Computed values

## La<sub>2</sub>Ga<sub>3</sub>Si (Pmm2)
r²SCAN results
N(E<sub>F</sub>): 0.38 per eV per atom

## Eu<sub>3</sub>Ag<sub>2</sub>In<sub>9</sub> (Immm)
r²SCAN results
N(E<sub>F</sub>): 0.29 per eV per atom

## ThPd<sub>2</sub>Ge<sub>2</sub> (I4/mmm)
r²SCAN results
N(E<sub>F</sub>): 0.42 per eV per atom

## Rh<sub>3</sub>Te<sub>2</sub> (P2<sub>1</sub>/m)
r²SCAN results
N(E<sub>F</sub>): 0.39 per eV per atom

## EuPdIn (P-62m)
r²SCAN results
N(E<sub>F</sub>): 0.75 per eV per atom

## Sr<sub>3</sub>In<sub>2</sub>Ga<sub>4</sub> (C2/m)
r²SCAN results
N(E<sub>F</sub>): 0.42 per eV per atom

## Cu4Zn3Al (I4/mmm)
r²SCAN results
N(E<sub>F</sub>): 0.21 per eV per atom

## MgTiCu2 (Fm-3m)
r²SCAN results
N(E<sub>F</sub>): 0.50 per eV per atom